First-principles data

1. rhombohedral Sc2SbTe in R-3m: PET-MAD-S 1.6 (machine-learned potential) elastic modulus C44 45.20 GPa, ν_VRH 0.263, longitudinal sound speed in the polycrystalline material 4.421 km/s, polycrystalline shear wave velocity 2.506 km/s, θ_D from the mean sound velocity 281.3 K
2. tetragonal ScZr4In5 in P4/mmm: PET-OMat-S (machine-learned potential) elastic modulus C44 69.54 GPa, ν_VRH 0.277, longitudinal sound speed in the polycrystalline material 4.458 km/s, polycrystalline shear wave velocity 2.474 km/s, θ_D from the mean sound velocity 291.6 K
3. La3Al3Ga2SnO14 in P321: MACE-MPA-0 (machine-learned potential) elastic modulus C44 45.07 GPa, Γ-point frequency of the computational cell's topmost phonon branch 754.7 cm⁻¹, mixing enthalpy with respect to P321 La3Ga5SnO14 and P321 La3Al5SnO14 6.508 meV atom⁻¹, ν_VRH 0.356, longitudinal sound speed in the polycrystalline material 5.800 km/s, polycrystalline shear wave velocity 2.743 km/s
4. hexagonal BaHg2Ga3 in P6/mmm: PET-MAD-S 1.6 (machine-learned potential) elastic modulus C44 9.97 GPa, ν_VRH 0.365, longitudinal sound speed in the polycrystalline material 2.675 km/s, polycrystalline shear wave velocity 1.232 km/s, θ_D from the mean sound velocity 142.1 K
5. tetragonal Nb5Mo4Al in P4/mmm: PET-OMat-S (machine-learned potential) elastic modulus C44 43.13 GPa, ν_VRH 0.362, longitudinal sound speed in the polycrystalline material 5.562 km/s, polycrystalline shear wave velocity 2.588 km/s, θ_D from the mean sound velocity 337.6 K
6. rhombohedral Ti2Pt2GeSi in R3m: PET-OMAD-S (machine-learned potential) elastic modulus C44 56.16 GPa, ν_VRH 0.329
7. tetragonal CuGa3P2Se2 in P-4m2: PET-OMAD-S (machine-learned potential) elastic modulus C44 48.09 GPa, ν_VRH 0.289
8. PdCoIn4 in P4/mmm: PET-OMat-S (machine-learned potential) elastic modulus C44 19.75 GPa, ν_VRH 0.385, longitudinal sound speed in the polycrystalline material 3.578 km/s, polycrystalline shear wave velocity 1.548 km/s, θ_D from the mean sound velocity 188.0 K
9. CrPd8 in I4/mmm: MACE-MPA-0 (machine-learned potential) elastic modulus C44 85.31 GPa, Γ-point frequency of the computational cell's topmost phonon branch 187.4 cm⁻¹, ν_VRH 0.330, longitudinal sound speed in the polycrystalline material 4.483 km/s, polycrystalline shear wave velocity 2.260 km/s, θ_D from the mean sound velocity 304.2 K
10. tetragonal Mn2FePtNi2 in P4mm: PET-OMat-S (machine-learned potential) elastic modulus C44 99.48 GPa, ν_VRH 0.336, longitudinal sound speed in the polycrystalline material 5.034 km/s, polycrystalline shear wave velocity 2.502 km/s, θ_D from the mean sound velocity 356.8 K
11. tetragonal HfTiSi in P4/nmm: PET-OMat-S (machine-learned potential) elastic modulus C44 73.89 GPa, ν_VRH 0.313
12. tetragonal HfTiMoPd in P4mm: PET-OMAD-S (machine-learned potential) elastic modulus C44 48.60 GPa, ν_VRH 0.355, longitudinal sound speed in the polycrystalline material 4.523 km/s, polycrystalline shear wave velocity 2.146 km/s, θ_D from the mean sound velocity 282.2 K
13. Sc6TaO12 in R-3: SevenNet-l3i5 (machine-learned potential) elastic modulus C44 61.49 GPa, ν_VRH 0.334, longitudinal sound speed in the polycrystalline material 6.717 km/s, polycrystalline shear wave velocity 3.354 km/s, θ_D from the mean sound velocity 493.3 K
14. CaPtAl in P4/nmm: MACE-MPA-0 (machine-learned potential) elastic modulus C44 39.57 GPa, ν_VRH 0.299, longitudinal sound speed in the polycrystalline material 3.808 km/s, polycrystalline shear wave velocity 2.038 km/s, θ_D from the mean sound velocity 244.3 K
15. tetragonal MgHg2Zn2Se5 in I-4m2: MACE-MPA-0 (machine-learned potential) elastic modulus C44 24.79 GPa, ν_VRH 0.335, longitudinal sound speed in the polycrystalline material 3.455 km/s, polycrystalline shear wave velocity 1.722 km/s, θ_D from the mean sound velocity 191.4 K
16. Mg6Pd2Cu in P-3m1: PET-MAD-S 1.6 (machine-learned potential) elastic modulus C44 16.75 GPa, ν_VRH 0.329, longitudinal sound speed in the polycrystalline material 4.573 km/s, polycrystalline shear wave velocity 2.308 km/s, θ_D from the mean sound velocity 297.2 K
17. FrNa2Cu3P2 in R-3m: PET-MAD-S 1.6 (machine-learned potential) elastic modulus C44 12.79 GPa, ν_VRH 0.276, longitudinal sound speed in the polycrystalline material 3.430 km/s, polycrystalline shear wave velocity 1.908 km/s, θ_D from the mean sound velocity 219.5 K
18. rhombohedral Co2AgSn4 in R-3m: PET-OMat-S (machine-learned potential) elastic modulus C44 34.07 GPa, ν_VRH 0.322, longitudinal sound speed in the polycrystalline material 3.881 km/s, polycrystalline shear wave velocity 1.990 km/s, θ_D from the mean sound velocity 243.7 K
19. rhombohedral BaMgS2O8 in R-3: MACE-MPA-0 (machine-learned potential) elastic modulus C44 32.15 GPa, ν_VRH 0.234, longitudinal sound speed in the polycrystalline material 5.067 km/s, polycrystalline shear wave velocity 2.987 km/s, θ_D from the mean sound velocity 416.5 K
20. TaRh2Ga in P4/mmm: PET-OMat-S (machine-learned potential) elastic modulus C44 102.2 GPa, ν_VRH 0.312, longitudinal sound speed in the polycrystalline material 5.082 km/s, polycrystalline shear wave velocity 2.654 km/s, θ_D from the mean sound velocity 359.1 K
21. tetragonal TaPt8 in I4/mmm: EAM (force field) elastic modulus C44 67.46 GPa, ν_VRH 0.413, longitudinal sound speed in the polycrystalline material 3.838 km/s, polycrystalline shear wave velocity 1.479 km/s, θ_D from the mean sound velocity 200.9 K
22. tetragonal RhCo2Ni2Al5 in P4/mmm: MACE-MPA-0 (machine-learned potential) elastic modulus C44 121.0 GPa, ν_VRH 0.282, longitudinal sound speed in the polycrystalline material 6.911 km/s, polycrystalline shear wave velocity 3.811 km/s, θ_D from the mean sound velocity 549.9 K
23. stannite Cu2HgGeTe4 in I-42m: PBEsol elastic modulus C44 29.59 GPa, ν_VRH 0.326, longitudinal sound speed in the polycrystalline material 3.488 km/s, polycrystalline shear wave velocity 1.771 km/s, θ_D from the mean sound velocity 194.7 K
24. hexagonal Mo2CSi in P-6m2: PET-MAD-S 1.6 (machine-learned potential) elastic modulus C44 172.6 GPa, ν_VRH 0.270, longitudinal sound speed in the polycrystalline material 7.510 km/s, polycrystalline shear wave velocity 4.213 km/s, θ_D from the mean sound velocity 602.5 K
25. tetragonal RuPd8 in I4/mmm: PET-OMat-S (machine-learned potential) elastic modulus C44 75.97 GPa, Γ-point frequency of the computational cell's topmost phonon branch 190.6 cm⁻¹, ν_VRH 0.340, longitudinal sound speed in the polycrystalline material 4.379 km/s, polycrystalline shear wave velocity 2.157 km/s, θ_D from the mean sound velocity 291.4 K
26. rhombohedral ZrTi6Si4 in R-3m: PET-OMAD-S (machine-learned potential) elastic modulus C44 62.12 GPa, Γ-point frequency of the computational cell's topmost phonon branch 409.0 cm⁻¹, ν_VRH 0.305, longitudinal sound speed in the polycrystalline material 6.654 km/s, polycrystalline shear wave velocity 3.527 km/s, θ_D from the mean sound velocity 470.7 K
27. trigonal Cd2HgSSe2 in P3m1: LDA elastic modulus C44 13.96 GPa, ν_VRH 0.375, longitudinal sound speed in the polycrystalline material 3.544 km/s, polycrystalline shear wave velocity 1.587 km/s, θ_D from the mean sound velocity 178.4 K
28. Fe5CoNi4 in P4/m: SevenNet-l3i5 (machine-learned potential) (remark: doubtful: it relaxed to a cell whose proportions differ from the given one's by over 8%) elastic modulus C44 111.9 GPa, ν_VRH 0.365, longitudinal sound speed in the polycrystalline material 6.004 km/s, polycrystalline shear wave velocity 2.766 km/s, θ_D from the mean sound velocity 413.1 K
29. Sr2Au3Ga6 in P-62m: MACE-MPA-0 (machine-learned potential) elastic modulus C44 19.57 GPa, ν_VRH 0.332, longitudinal sound speed in the polycrystalline material 3.213 km/s, polycrystalline shear wave velocity 1.611 km/s, θ_D from the mean sound velocity 191.7 K
30. Y4ZnAl in P4/mmm: PET-OMat-S (machine-learned potential) elastic modulus C44 40.18 GPa, ν_VRH 0.273, longitudinal sound speed in the polycrystalline material 4.236 km/s, polycrystalline shear wave velocity 2.367 km/s, θ_D from the mean sound velocity 262.6 K
31. tetragonal AgAl8 in I4/mmm: PET-OMAD-S (machine-learned potential) elastic modulus C44 38.75 GPa, ν_VRH 0.311, longitudinal sound speed in the polycrystalline material 5.970 km/s, polycrystalline shear wave velocity 3.129 km/s, θ_D from the mean sound velocity 411.1 K
32. tetragonal MoRu3Al2 in P4/mmm: PET-OMAD-S (machine-learned potential) elastic modulus C44 134.2 GPa, ν_VRH 0.296, longitudinal sound speed in the polycrystalline material 6.375 km/s, polycrystalline shear wave velocity 3.433 km/s, θ_D from the mean sound velocity 478.4 K